First-principles data

According to r2SCAN, a (110)-oriented surface of calcium copper nickel oxide Ca7Cu8NiO16 (Amm2, No. 38) has a surface energy of 1.39 J/m2.

According to r2SCAN, the indium aluminum nitride In2AlN3 (Imm2, No. 44) has an energy of formation of -0.56 eV/atom.